Simulation summary

Within r²SCAN, the (101) surface of TmRuB2 (Pnma) (ending in TmRu over Tm) is found to have a Δz of surface Tm (positive away from the slab center) of -0.03 Å and a Δz of surface Ru (positive away from the slab center) of -0.25 Å.
Within r²SCAN, the (4-1-32) surface of LiSbS2 (R-3) (ending in half a plane of Li6Sb6S10 over S) is found to have a Δz of surface Sb (positive away from the slab center) of -0.02 Å.
BaY2S4(100) (Pnma, No. 62) (Ba-terminated, with S beneath) was studied in r²SCAN+rVV10, where its Δz of surface Ba (positive away from the slab center) equals -0.30 Å.
Zr5Ga3(10-10) (P63/mcm, No. 193) (Ga-terminated, with Zr beneath) was studied in r²SCAN, where its Δz of surface Ga (positive away from the slab center) equals -0.01 Å.
Within r²SCAN+U, the (20-1) surface of Sr2Co(BO3)2 (C2/m) (ending in O over B) is found to have a Δz of surface O (positive away from the slab center) of 0.14 Å.
Within r²SCAN, the (100) surface of CsBC3BrF9 (P213) (ending in F over 2 F, F and CF) is found to have a Δz of surface F (positive away from the slab center) of 0.02 Å.
Sr2H3I(10-11) (P-3m1, No. 164) (terminated by half a plane of H, with H and Sr2I beneath) was studied in r²SCAN, where its Δz of surface H (positive away from the slab center) equals -0.55 Å.
Na2Zn2Si2O7(100) (Ama2, No. 40) (terminated by half a plane of Na, with O beneath) was studied in r²SCAN, where its Δz of surface Na (positive away from the slab center) equals -0.36 Å.
AgF(10-10) (P63/mmc, No. 194) (Ag-terminated, with 2 F beneath) was studied in r²SCAN, where its Δz of surface Ag (positive away from the slab center) equals -0.46 Å.
Within r²SCAN, layered perovskite RbLaNb2O7(010) (Imma, No. 74) (terminated by half a plane of Rb, with O beneath) is found to have a Δz of surface Rb (positive away from the slab center) of -0.69 Å.
Pt2PdSn(111) (P4/mmm, No. 123) (Pt2PdSn-terminated, with Pt2PdSn beneath) was studied in r²SCAN, where its Δz of surface Pt (positive away from the slab center) equals -0.07 Å, its Δz of surface Sn (positive away from the slab center) equals 0.08 Å and its Δz of surface Pd (positive away from the slab center) equals 0.03 Å.
Within r²SCAN, the (110) surface of Sr5Cu2O8 (I4/mmm) (ending in half a plane of Sr over 4 O) (remark: The ionisation energy lies outside the usual range, so it may be wrong) is found to have a Δz of surface Sr (positive away from the slab center) of -0.42 Å.